First-principles data

r2SCAN run on Y2Co3Si (space group R-3m) finished: ρ = 6.78 g/cm3, decomposition energy (negative if stable) = 123 meV atom⁻¹, cohesive energy (E_coh) = 4.82 eV atom⁻¹, DOS at EF = 0.43 per eV per atom
HSE06 run on Be15MgGe16P32 (space group No. 81) finished: ρ = 3.40 g/cm3, decomposition energy (negative if stable) = 11 meV atom⁻¹